Calculated properties

Within MACE-MPA-0 (machine-learned potential), CV2 in P-3m1 (shear strain of +1.8% between the [0001] and [1-100] directions) is found to have a lowest Γ-point phonon frequency excluding acoustic modes (imaginary reported as negative) of 188.3 cm-1.

Within DFT (LDA), TiSn2Se6 in C2/m is found to have a lowest Γ-point phonon frequency excluding acoustic modes (imaginary reported as negative) of -61.72 cm-1.

Al3PAsSb in Cm (shear strain of +2.25% between the [010] and [001] directions) was studied in vdW-DF-cx, where its calculated band gap Eg equals 0.68 eV.

Within DFT-PBEsol, NbW2Mo9 in Immm ((010) biaxial strain, ε = +1.5%) (remark: without LO-TO splitting) is found to have a maximum zone-center phonon frequency (no LO-TO splitting) of 270 cm-1.

Within DFT (r2SCAN), Cs2Co4Se3S in Amm2 is found to have a magnetic moment per atom of 1.00 Bohr magnetons per atom.

Within MS0, beta-As2Te3 (under uniaxial strain of -4.5% in the [0001] direction, other dimensions fixed) is found to have a calculated band gap Eg of 0.00 eV. Measurements on unstrained As2Te3 (monoclinic, C2/m) find a band gap of 1.0 eV (0 K).

Within DFT (r2SCAN), Li4AgCl5 in R3m (uniaxial strain ε = +1% along [1-100]) is found to have a strain energy of 0.132 meV/atom and a uniaxial tensile stress (negative in compression) of 0.199 GPa.

Within DFT-PBEsol, LuZrGe in P4/nmm is found to have a near-Fermi-level density of states (DOS, window half-width ≈ 0.2 eV) of 0.706 states/eV per atom, a polycrystalline shear modulus in the Voigt-Reuss-Hill approximation of 47.35 GPa, a polycrystalline Young's modulus (Hill) of 121.4 GPa, a c11 of 130.1 GPa, a c12 of 82.33 GPa and a c13 of 52.15 GPa.

NbMoCuAl5 in Pmm2 was studied in TPSS (remark: doubtful: it includes the strain energy of another functional's geometry), where its ΔEf equals -0.32 eV per atom.

Within r2SCANh, Cu2CdTiS2Se2 in Fmm2 (keeping the Cu2ZnTiS2Se2 lattice) is found to have a calculated lowest direct bandgap of 1.568 eV.

GaAlAsSb in R3m was studied in DFT-PBEsol, where its compression modulus equals 59 GPa.

Within LAK, MgAlIn2 in I-4m2 ((001) biaxial strain, ε = +3%) (remark: doubtful) is found to have a strain energy of 6.783 meV/atom.